First-principles data

M-phase (P21/c) HfO2 (011) film with 8 layers of metal ions and vacuum on both sides, clean slab with optimized in-plane lattice vectors, areas as cleaved | r2SCAN+rVV10 (remark: this method missed its lab check) | cation interlayer relaxation Δd_1,2 vs. bulk (counted from the surface inward, top and bottom averaged) -18.1 % | cation interlayer relaxation Δd_2,3 vs. bulk (counted from the surface inward, top and bottom averaged) 6.3 % | cation interlayer relaxation Δd_3,4 vs. bulk (counted from the surface inward, top and bottom averaged) -3.3 % | cation interlayer relaxation Δd_4,5 vs. bulk (counted from the surface inward, top and bottom averaged) 1.8 %
a free-standing (011) film of 10 cation layers cut from polar orthorhombic (Pca21) ZrO2, polar axis c, bare, faces named by its polarization as cut | r2SCAN+rVV10 (remark: this method missed its lab check; the film left that phase as it relaxed, and what it became depends on the search) | relaxation of the metal-layer spacing d_1,2 compared with the bulk crystal (first layer on the positive side of the polarization) -36.7 % | relaxation of the metal-layer spacing d_2,3 compared with the bulk crystal (first layer on the positive side of the polarization) 39.5 % | relaxation of the metal-layer spacing d_3,4 compared with the bulk crystal (first layer on the positive side of the polarization) -27.8 % | relaxation of the metal-layer spacing d_4,5 compared with the bulk crystal (first layer on the positive side of the polarization) 32.3 % | relaxation of the metal-layer spacing d_5,6 compared with the bulk crystal (first layer on the positive side of the polarization) -25.4 % | relaxation of the metal-layer spacing d_6,7 compared with the bulk crystal (first layer on the positive side of the polarization) 32.2 %
unsupported (100) nanosheet comprising 2 cationic layers of orthorhombic Pca21-Hf0.5Zr0.5O2, polar axis along c, alternating Hf and Zr planes, 2 H2O adsorbed per 26 Å² surface cell on each side | r2SCAN+rVV10 (remark: not checked against measurements) | relaxation of the metal-layer spacing d_1,2 compared with the bulk crystal (first layer on the positive side of the polarization) 1.9 %